Computed values

Q: What does MACE-MPA-0 (machine-learned potential) give for a neutral vacant aluminum site (Va_Al) in La-Zn-Al compound LaZnAl in No. 62 (supercell size: 24 atoms, reference: pure elements)?
A: The defect formation energy is 1.45 eV.

Q: What does DFT-PBEsol give for neutral copper on the tungsten site (Cu_W) (14-fold site) in W-Ru-Cu-Al compound W2RuCuAl4 in No. 25 (supercell size: 32 atoms, reference: pure elements)?
A: The defect formation energy is -0.35 eV.

Task: estimate the DFT (LDA) result for neutral copper on the cobalt site (Cu_Co) in Ir-Co-Cu-Al compound IrCoCu2Al6 in No. 156 (supercell size: 40 atoms, reference: pure elements) (remark: doubtful: it includes the strain energy of another functional's geometry).
Answer: defect formation energy 0.65 eV

Task: estimate the PET-OMat-S (machine-learned potential) result for a neutral vacant nickel site (Va_Ni) in Hf-Ni-Al compound HfNiAl5 in No. 123 (supercell size: 28 atoms, reference: pure elements).
Answer: defect formation energy 2.05 eV